compound & system & method & remark & result \\
\hline
amorphous indium gallium oxide with an atomic In:Ga ratio of 1:2 & In atom (bonded to 6 O; 3.79 Å from the defect) at an O vacancy holding two H (charge +2; as one H on metal and a hydroxyl; the missing O was bonded to 3 Ga; nearest metals Ga at 2.0 Å, Ga at 2.1 Å, Ga at 2.3 Å, Ga at 2.8 Å and Ga at 3.1 Å) & DFT (r2SCAN) & not checked against measurements; a learned potential made the glass; without the cell's charged background, about 0.2 eV higher per unit of positive charge; with the core hole its sign may differ & initial-state In 1s binding-energy shift (relative to its element's mean in the defect-free film) 0.35 eV; initial-state In 1s binding-energy shift (relative to the same atom without the defect) 0.15 eV \\
Cl/InP(110) with 10.9 Cl atoms nm⁻² adsorbed on the originally clean surface & simulation cell with a 1.47 nm² cross-section parallel to the surface & r2SCAN+rVV10 & a rebuilt layer, which a real surface needn't reach; this method missed its lab check on level shifts & highest occupied level of the slab's upper half (relative to vacuum) -6.97 eV; lowest unoccupied level of the slab's upper half (relative to vacuum) -5.29 eV \\
HfO$_2$ (polar orthorhombic Pca2₁) doped with Ca on 6.25% of the cation sublattice and charge-balanced by vacancies on 3.12% of O sites & in-plane lattice fixed to the polar phase's (001) plane at 0% biaxial strain, most stable orientation of this phase, one Hf$_{30}$Ca$_2$O$_{62}$ special quasirandom structure & r2SCAN+rVV10 & not checked against measurements & energy relative to the polar Pca21 film 0.0 meV per formula unit \\
a-In–Ga–Zn–O with cation ratio In:Ga:Zn = 3:2:1 & O atom (bonded to 2 In and 1 Ga; 3.30 Å from the defect) at an O vacancy holding one H (charge -1; as H on metal; the missing O was bonded to 2 In and 1 Ga; nearest metals Ga at 1.9 Å, In at 2.3 Å, In at 2.3 Å, In at 3.3 Å and In at 3.5 Å) & HSE06 on r2SCAN geometries & such values missed their lab check; a learned potential made the glass; it may ionize in a larger cell; metals trap two of the electrons, and in HSE06 such forms are almost never as stable as charge +1 & quadrupole coupling C_Q of ¹⁷O -4.04 MHz \\